Q: What does optB88-vdW//rev-vdW-DF2 give for CH adsorbed on the Ru(0001) surface precovered with 11.8 × 10^14 O atoms/cm² (simulation cell of 1.02 nm² in the surface plane) (remark: the same calculation in rev-vdW-DF2 missed its lab check on clean surfaces)?
A: The formation energy (against CH4(g) and H2(g)) is 1.23 eV and the change in adsorption energy from the clean surface (positive if weaker) is 0.75 eV.

Q: What does HSE06 (partly with r²SCAN force constants) + T-matrix and Boltzmann transport give for Zn at an interstitial site in alpha-alumina in R3̄c (+2 charge state, 1 × 10²⁰ defects per cm³, at 300 K within the relaxation time approximation, excluding scattering by free carriers) (remark: the same calculation in r2SCAN missed its lab check on dopants that give free carriers; the defect's scattering is probably a little low)?
A: The phonon frequency (below which 50% of the heat is carried) is 3.9 THz and the phonon mean free path (below which 50% of the heat is carried) is 54 nm.

Q: What does HSE06 give for wurtzite-structure Al₀.₈₃Sc₀.₁₇N with 4.17% of its cation sites occupied by In (zero stress, one Al₃₈Sc₈In₂N₄₈ special quasirandom structure (SQS)) (remark: this method missed its lab check)?
A: The theoretical band gap (counting any defect levels) is 4.89 eV.

Q: What does HSE06 on r²SCAN geometries (VASP) give for Ga-site Cd at the (111) ESF in gallium arsenide (GaAs) in F4̄3m (in the q = -1 charge state) (remark: not checked against measurements; uncertain by about 0.005 eV from the potential step across the fault)?
A: The segregation energy (on the site nearest the fault plane, negative if bound, from the side of the polar fault on which the guest's energy is lower) is 0.001 eV and the segregation energy (on the lowest site near the fault, negative if bound, from the side of the polar fault on which the guest's energy is lower) is -0.024 eV.

Task: estimate the r2SCAN result for an O atom (bonded to 1 In and 2 Ga; 3.08 Å from the defect) at an O vacancy (charge 0; the missing O was bonded to 1 In, 1 Ga and 1 Zn; nearest metals In at 1.7 Å, Zn at 2.0 Å, Ga at 2.1 Å, Zn at 2.8 Å and Ga at 3.1 Å) in amorphous InGaZnO₄ generated with a cooling rate of 3 K/ps (remark: such values missed their lab check; a learned potential made the glass; it may ionize in a larger cell).
Answer: quadrupole coupling C_Q of ¹⁷O 4.57 MHz and field-gradient asymmetry η 0.66

Task: estimate the optB88-vdW//r²SCAN+rVV10 result for HfCl4 adsorbed on a full inhibitor layer of hexafluoroacetylacetone (enol) (bound by Hhfac → C5HO2F6* + ½ H2; 2.7 per nm²) on clean Cu(111) surface (lateral cell area: 1.48 nm²) (remark: not checked against measurements).
Answer: molecular adsorption energy (negative if bound) -0.51 eV

Q: What does r²SCAN+rVV10 give for AlH3(NMe3) adsorbed on bare Mo(110) (molecular adsorbate, areal density 0.89 nm⁻²) (remark: at best metastable, as a reacted form is lower in r2SCAN+rVV10)?
A: The shortest bond from adsorbate Al to surface Mo is 2.58 Å, the shortest bond from adsorbate H to surface Mo is 1.84 Å, the largest change in Al-H bond length on adsorption is 0.187 Å and the largest change in Al-N bond length on adsorption is -0.048 Å.

Task: estimate the r2SCAN result for interstitial Na (Naᵢ) diffusion in wurtzite zinc oxide (path: the lowest for long-range travel within one plane, charge +1) (remark: a rival form or path lies close; not checked against measurements).
Answer: lowest principal value of the saddle's elastic dipole less the ground state's orientation average (positive if it expands the crystal) 1.5 eV, middle principal value of the saddle's elastic dipole less the ground state's orientation average (positive if it expands the crystal) 1.7 eV and highest principal value of the saddle's elastic dipole less the ground state's orientation average (positive if it expands the crystal) 10.9 eV

Q: What does HISS give for Al on In's site with added H near the interface of amorphous HfO2 on amorphous In2O3 (3.0 Å into the amorphous In2O3 from interface 1) (remark: one site in one model; shallow levels aren't counted)?
A: The stable charge with the Fermi level at the VBM of amorphous In2O3 is 3 e and the stable charge with the Fermi level at the CBM of amorphous In2O3 is 1 e.

Q: What does r²SCAN + harmonic transition-state theory give for an O vacancy near the interface of amorphous SiO2 on amorphous InGaZnO4 (model 2) (1.2 Å into the amorphous InGaZnO4 from interface 1, total charge +2, reaction: H in the O vacancy + H on a nearby anion → the vacancy + H2) (remark: one path at one site in one model; the reactants have a lower arrangement; only H's modes are counted; no tunnelling; not checked against measurements)?
A: The kinetic isotope effect on the forward rate, hydrogen over deuterium (at 125 °C) is 3.2 and the kinetic isotope effect on the forward rate, hydrogen over deuterium (at 400 °C) is 2.1.

Q: What does ωB97M-V//ωB97X-D3(BJ) give for the gas-phase dissociative electron attachment e⁻ + SnCl2(SMe2) → SnCl(SMe2) + Cl⁻ (remark: not checked against measurements)?
A: The thermochemical threshold energy at 0 K is 0.47 eV.

Q: What does RPBE-D3//r²SCAN+rVV10 give for EtSH adsorbed on amorphous SiO2 with 4.1 OH per nm² (molecular adsorbate, areal density 0.69 nm⁻²) (remark: the same calculation in r2SCAN+rVV10 missed its lab check; one small patch, and a learned potential made the glass; the surface is metastable, as it has a lower form)?
A: The adsorption energy (negative if bound) is -0.74 eV.

Q: What does B3LYP-D4/C-PCM with no outer waters give for [Zr(C₂H₃O₂)(OH)₃(H₂O)₂] in aqueous solution (distorted octahedral, singlet, ligand bound by 1 carboxyl O; ligand, in any protonation state: acetate)?
A: The highest harmonic wavenumber is 3838 cm-1.

Q: What does ωB97M-V//ωB97X-D3(BJ) give for gaseous Re(NH2) (name: amidorhenium)?
A: The ground-state spin multiplicity is 5.

Q: What does ωB97X-D3(BJ) give for the gas-phase reaction between RuF₅ and atomic H yielding RuF₄ and HF by abstraction?
A: The activation entropy at 298 K and 1 bar (from separated reactants, quintet path) is -102.2 J/(mol K) and the zero-point contribution to the activation enthalpy (from separated reactants, quintet path) is 9.0 kJ/mol.

Q: What does PBE0-D3(BJ)/SMD//B3LYP-D4 give for the aqueous cleavage of the B-O bond of BF2-OSi(OH)3 (a cluster model of borosilicate glass) by water (helped by H3PO4) (3 further explicit waters, etchant at 1 mol/L, associative path) (remark: this method missed its lab check)?
A: The Gibbs energy of the reactant complex relative to the separated reactants (25 °C) is 7.0 kJ/mol, the Gibbs energy of the first intermediate relative to the separated reactants (adduct, 25 °C) is -26.7 kJ/mol, the Gibbs energy of the second intermediate relative to the separated reactants (adduct, 25 °C) is -11.6 kJ/mol, the Gibbs energy of the third transition state relative to the separated reactants (B-O breaks, 25 °C) is 13.0 kJ/mol and the Gibbs energy of the product complex relative to the separated reactants (25 °C) is -27.0 kJ/mol.

Task: estimate the r²SCAN-D4//ωB97X-D3(BJ) result for dissociative electron attachment to gas-phase MoO₂FCl yielding O⁻ and MoOFCl (remark: not checked against measurements).
Answer: thermochemical threshold energy at 0 K 5.03 eV

Q: What does DD-RSH-CAM give for C at an interstitial site in ScAl₇N₈ in Cm (atomically ordered alloy)?
A: The distance from the C atom to its nearest neighbour, N (charge -2) is 1.49 Å.

Task: estimate the r2SCAN result for an O atom (bonded to 3 Ga; 2.88 Å from the defect) at an O vacancy (charge 0; the missing O was bonded to 3 Ga; nearest metals Ga at 1.5 Å, Ga at 1.6 Å, Ga at 2.2 Å, Ga at 3.4 Å and Ga at 3.5 Å) in a-Ga₂O₃ (remark: such values missed their lab check; a learned potential made the glass).
Answer: quadrupole coupling C_Q of ¹⁷O 5.96 MHz and field-gradient asymmetry η 0.20

Q: What does r²SCAN+rVV10 give for the reaction N-GaMe2* + NH2 → N-GaMe(CH2)* + NH3 (hydrogen abstraction by a radical; following N-H* + GaMe3 → N-GaMe2* + CH4; the grafted Ga is bonded to one N and one NH2 of the surface) on GaN(101̄0) passivated with one NH₂ group per top-layer Ga and one H atom per top-layer N (periodic cell with a 0.99 nm² cross section) (remark: not checked against measurements)?
A: The activation barrier (from the adsorbed state) is 0.17 eV, the transition-state energy (relative to the separated reactants) is -0.06 eV, the reverse barrier (from the adsorbed products) is 0.66 eV and the overall barrier (largest rise from any state to a later one, desorption included) is 0.33 eV.

Task: estimate the transition-state theory with Eckart tunneling on ωB97M-V//ωB97X-D3(BJ) result for the gas-phase reaction RuO4 + SiH3NHSiH3 → RuO3(N(SiH3)2)(OH) (second reactant: a molecular model of an imide bridge; surface modeled: silicon nitride) (remark: not checked against measurements; spin-contaminated; part of the path wasn't followed, so the barrier may be higher).
Answer: log10 of the reaction probability per collision (100 °C, high-pressure limit) -24.3, log10 of the reaction probability per collision (200 °C, high-pressure limit) -20.4, log10 of the reaction probability per collision (300 °C, high-pressure limit) -17.7 and log10 of the reaction probability per collision (400 °C, high-pressure limit) -15.8

Q: What does r2SCAN give for O vacancy with added F near the amorphous HfO₂/amorphous InGa₃Zn₂O₈ interface (6.3 Å from interface 1 on the amorphous InGa₃Zn₂O₈ side) (remark: one site in one model; a nearby site is lower; a lower state of another sort isn't counted; a lower structure may be missing; includes a wider rearrangement of the stack; not checked against measurements)?
A: The passivation reaction energy (negative if exothermic) exchanging atoms with F2 molecules (Fermi level at mid-gap of amorphous InGa3Zn2O8) is -4.78 eV and the passivation reaction energy (negative if exothermic) from HF, releasing 1/2 H2 (Fermi level at mid-gap of amorphous InGa3Zn2O8) is -1.97 eV.

Q: What does RPBE-D3//r²SCAN+rVV10 give for atomic N adsorbed on fluorinated rutile SnO2(110), with 4.7 terminal F and 4.7 bridging F per nm² (coverage 0.78 per nm², reacted: NF (with F from the surface, on Sn)) (remark: not checked against measurements; depends on the slab's thickness; other products may be lower)?
A: The reactive adsorption energy from the gas (negative if exothermic) is -0.91 eV.

Q: What does B2GP-PLYP-D3(BJ)//ωB97X-D3(BJ) give for gaseous Re(OH)2⁺ (triplet, cation of: dihydroxorhenium) (remark: the singlet is spin-contaminated, so the true gap is probably about twice this; a ground state's spin is unsure)?
A: The electronic energy of the singlet relative to the triplet is 0.23 eV.

Task: estimate the r²SCAN+rVV10 result for a 180° ferroelectric domain wall lying in the (112̄0) plane of wurtzite AlP (armchair 180° wall, a-lattice strained biaxially by -3%, ⊥ P_s) (remark: not checked against measurements; small changes of the gap are unreliable).
Answer: theoretical band gap (of a single domain, on the supercell's k-mesh) 2.05 eV, theoretical band gap (with the walls, on the supercell's k-mesh) 2.12 eV, valence band edge relative to a single domain's -0.04 eV and conduction band edge relative to a single domain's 0.04 eV

Task: estimate the PBEsol result for O-doped wurtzite AlN with O on 6.25% of anion sites and charge-compensating vacancies on 2.08% of cation sites ((0001) film, biaxial misfit strain +2%, Al₄₇N₄₅O₃ computational cell) (remark: not checked against measurements).
Answer: longitudinal sound speed along c at open circuit 10.09 km/s

Task: estimate the optB88-vdW//r²SCAN+rVV10 result for the reaction N-H* + WF6 → N-WF5* + HF on a-Si₃N₄ with 4.3 NH₂/nm² and 4.3 NH/nm² (lateral cell area: 1.16 nm²) (remark: r2SCAN+rVV10 missed its lab check on barriers; its edge-sharing tetrahedra may be unusually reactive; one patch of a glass that a learned potential made; the adsorbed molecule has a nearly broken bond; the saddle may be that of another motion; the slab has a lower form).
Answer: activation barrier (from the adsorbed state) 0.72 eV

Task: estimate the ωB97M-V//ωB97X-D3(BJ) result for gaseous RuI(CO) (name: carbonyliodoruthenium) (remark: not checked against measurements; probably a little low, as the bonds to iodine come out too short).
Answer: anion vertical detachment energy 2.81 eV

Q: What does one-shot HSE06 on r²SCAN+rVV10 orbitals and geometries give for an unsupported (010) nanosheet comprising 8 cationic layers of orthorhombic Pca21-ZrO₂ (c-axis polarization, 2 H₂O added to each side of the slab, in-plane cell area 27 Å²) (remark: this method missed its lab check; sensitive to the arrangement of H; the k-mesh can miss a band edge)?
A: The ionisation energy (from the bulk band edge, mean of both faces) is 7.94 eV.

Task: estimate the ωB97M-V//ωB97X-D3(BJ) result for the gas-phase dissociation Mo(Me-amd)⁻ → Mo + Me-amd⁻ (Me-amd: N,N'-dimethylacetamidinato) (remark: not checked against measurements; a ground state's spin is unsure).
Answer: dissociation energy at 0 K 1.45 eV

Task: estimate the r²SCAN+rVV10 result for one NO molecule in P2O5-SiO2 glass with an atomic ratio Si:P of 8:1 (model composition Si₃₂P₄O₇₄) (most favorable site in one cell, center to nearest glass atom 3.12 Å before insertion, shortest contact after insertion 3.08 Å for O–O, no thermal motion) (remark: the glass is a bond-switching model; the search can miss sites where the gas takes an electron or reacts).
Answer: harmonic wavenumber of the guest with the glass held still (highest mode) 1990 cm-1, harmonic wavenumber of the guest with the glass held still (2nd highest mode) 110 cm-1, harmonic wavenumber of the guest with the glass held still (3rd highest mode) 90 cm-1, harmonic wavenumber of the guest with the glass held still (4th highest mode) 80 cm-1, harmonic wavenumber of the guest with the glass held still (5th highest mode) 40 cm-1 and harmonic wavenumber of the guest with the glass held still (6th highest mode) 30 cm-1

Q: What does a mean-field microkinetic model on r²SCAN+rVV10//rev-vdW-DF2 (worse than guessing on published processes) give for thermal ALD of CoSi2 on Si-terminated CoSi2(111) from Co(iPr-amd)2, then SiCl4, then H2 (doses: 10 Pa for 2 s then 100 Pa for 10 s then 100 Pa for 10 s, with 5 s purges, iPr-amd: N,N'-diisopropylacetamidinate) (remark: this model missed its lab check; growth from the precursor alone may be false; the precursor already loosens a ligand as it lands; the model has no sink for the precursor's carbon, so any that stays limits growth; the precursor may be bound too weakly, as this method favours another spin; saturation is unsure, as dense layers rebuild the surface; no growth of CoSi2, with solid C favoured; that may be false, as this functional puts deposition too far uphill; not yet steady)?
A: The net Co growth per cycle (200 °C) is 0.034 atoms/nm² and the net Si growth per cycle (200 °C) is 0.033 atoms/nm².